Compound & Symmetry & System & Functional & Calculated widest gap near the Fermi level [eV] & Calculated gap between filled and empty levels [eV] \\
\hline
ZnBr$_{2}$ & I$\bar{4}$2d, tetragonal & Hg$_\text{Zn}$, 1 out of 10 & DFT (LDA) & 2.474 & 2.474 \\
BeMgSe$_{2}$ & Cm, monoclinic & Po$_\text{Se}$ (next to 1 Be), 1 out of 24 & PBEsol0 & 3.768 & 3.768 \\
Nb$_{3}$TaO$_{10}$ & P1, triclinic & neutral Ta$_\text{Nb}$ (site 3 of 3), 28-atom supercell & HLE16 & 2.450 & 2.450 \\
Ba$_{3}$SiO$_{5}$ & I4/mcm, tetragonal & Mn$_\text{Si}$, 1 out of 4 & LDA+U & 1.424 & 1.424 \\